Computed values

Q: What does PBE+D3(BJ) give for SbGaSe2Te (space group #160)?
A: The lattice constant a is 4.000 Å, the lattice constant c is 27.76 Å, the density is 6.176 g/cm³ and the mean distance to the nearest neighbour is 2.763 Å.